DFT results

chalcopyrite CuGaS₂ (I4̄2d) was studied in r2SCAN, where its mass per unit volume equals 4.407 g/cm3, its ⟨dNN⟩ equals 2.294 Å, its unit-cell edge length a equals 5.320 Å, its lattice constant c equals 10.51 Å and its mean separation ⟨d⟩ between copper and its 4 closest neighbors equals 2.294 Å. Measurements on it find a density of 4.35 g/cm³ (chalcopyrite) and a = 5.36, c = 10.49 Å (chalcopyrite, 298 K).
Within r2SCAN, RaO₂ (radium oxide) (C2/m) is found to have a mass per unit volume of 7.897 g/cm3, a ⟨dNN⟩ of 1.906 Å, a unit-cell edge length a of 8.014 Å, a lattice parameter b of 3.943 Å, a lattice constant c of 3.945 Å and a lattice angle β of the conventional cell of 119.5 degrees.
Within r2SCAN, the V-Al compound VAl (Cmcm) is found to have a mass per unit volume of 4.557 g/cm3, a ⟨dNN⟩ of 2.550 Å, a unit-cell edge length a of 2.667 Å, a lattice parameter b of 10.12 Å, a lattice constant c of 4.209 Å and a minimum nearest-neighbour distance for V of 2.553 Å.
Within r2SCAN, the Ti-Nb-Pd compound TiNbPd₄ (Pmmm) is found to have a mass per unit volume of 10.21 g/cm3, a ⟨dNN⟩ of 2.745 Å, a unit-cell edge length a of 2.895 Å, a lattice parameter b of 3.752 Å, a lattice constant c of 8.482 Å and an avg. NN distance at the Ti site (12 neighbors) of 2.777 Å.
Within r2SCAN, the Ca-Ag-Sn compound Ca₂Ag₃Sn (R3̄m) is found to have a mass per unit volume of 6.321 g/cm3, a ⟨dNN⟩ of 3.060 Å, a unit-cell edge length a of 5.784 Å, a lattice constant c of 14.21 Å and an avg. NN distance at the Ag site (12 neighbors) of 3.145 Å.
FeZn (Pm-3m) was studied in r2SCAN, where its mass per unit volume equals 7.889 g/cm3, its ⟨dNN⟩ equals 2.550 Å, its unit-cell edge length a equals 2.944 Å and its avg. NN distance at the Zn site (8 neighbors) equals 2.550 Å.
Within PBEsol, Ag₂BrCl (Cmmm) is found to have a mass per unit volume of 4.837 g/cm3, a ⟨dNN⟩ of 2.564 Å, a unit-cell edge length a of 9.897 Å, a lattice parameter b of 10.58 Å, a lattice constant c of 4.344 Å and an avg. NN distance at the Ag site (4 neighbors) of 2.611 Å.
Within HSE06, Sr₄O₃ (strontium oxide) (P4̄3m) is found to have a mass per unit volume of 3.599 g/cm3, a ⟨dNN⟩ of 2.423 Å, a unit-cell edge length a of 5.686 Å and a mean separation ⟨d⟩ between strontium and its 3 closest neighbors of 2.423 Å.
the Ru-Al compound RuAl₃ (P4/nmm) was studied in r2SCAN, where its mass per unit volume equals 5.302 g/cm3, its ⟨dNN⟩ equals 2.621 Å, its unit-cell edge length a equals 3.231 Å, its lattice constant c equals 10.92 Å and its avg. NN distance at the Ru site (12 neighbors) equals 2.749 Å.
NaLiTe (P4/nmm) was studied in PBEsol, where its mass per unit volume equals 3.553 g/cm3, its ⟨dNN⟩ equals 2.903 Å, its unit-cell edge length a equals 4.490 Å, its lattice constant c equals 7.305 Å and its avg. NN distance at the Na site (9 neighbors) equals 3.309 Å.
Within PBEsol, Cu₄O₄SSc₄Se₃ (P4mm) is found to have a mass per unit volume of 5.663 g/cm3, a ⟨dNN⟩ of 2.243 Å, a unit-cell edge length a of 5.151 Å, a lattice constant c of 8.475 Å and an avg. NN distance at the Sc site (4 neighbors) of 2.081 Å.
Within r2SCAN, PdSeTe (Pmn2₁) is found to have a mass per unit volume of 7.427 g/cm3, a ⟨dNN⟩ of 2.633 Å, a unit-cell edge length a of 4.037 Å, a lattice parameter b of 5.270 Å, a lattice constant c of 6.579 Å and a minimum nearest-neighbour distance for Pd of 2.656 Å.
CsSbSe₂ (R3m) was studied in HSE06, where its mass per unit volume equals 5.253 g/cm3, its ⟨dNN⟩ equals 3.070 Å, its unit-cell edge length a equals 4.237 Å, its lattice constant c equals 25.17 Å and its avg. NN distance at the Sb site (6 neighbors) equals 2.904 Å. Experimentally, CsSbSe2 (P21/c) has a density of 4.92 g/cm³ (direct density measurement).
Within PBEsol, SSe₂Sn₄Te (Cmmm) is found to have a mass per unit volume of 6.156 g/cm3, a ⟨dNN⟩ of 2.936 Å, a unit-cell edge length a of 8.438 Å, a lattice parameter b of 11.97 Å, a lattice constant c of 4.234 Å and an avg. NN distance at the Sn site (6 neighbors) of 2.992 Å.
Within r2SCAN, the Pd-Ag-Au-Sn compound Pd₆Ag₃AuSn₂ (Cm) is found to have a mass per unit volume of 11.68 g/cm3, a ⟨dNN⟩ of 2.764 Å, a unit-cell edge length a of 8.538 Å, a lattice parameter b of 7.484 Å, a lattice constant c of 6.568 Å and a lattice angle β of the conventional cell of 108.9 degrees.
HgCd₂Zn₃Te₆ (mercury cadmium zinc telluride) (P3m1) was studied in HSE06, where its mass per unit volume equals 5.974 g/cm3, its ⟨dNN⟩ equals 2.726 Å, its unit-cell edge length a equals 4.487 Å, its lattice constant c equals 22.11 Å and its avg. NN distance at the Hg site (4 neighbors) equals 2.808 Å.